Task: estimate the DD-r2SCAN result for a N interstitial defect next to Ti at the Hf position in monoclinic HfO2 (P21/c) (spin state with total moment 0 μB for defect charge +1 and 1 μB for defect charge 0, metastable form of the defect at charge 0) (remark: one charge is never the lowest (negative U); such values missed their lab check).
Answer: emission width at 0 K (electron capture at charge +1) 0.56 eV